Y3PdAg2 (No. 123), at 1.5 GPa | LDA | density of states within about 0.2 eV of the Fermi level 0.727 states/eV per atom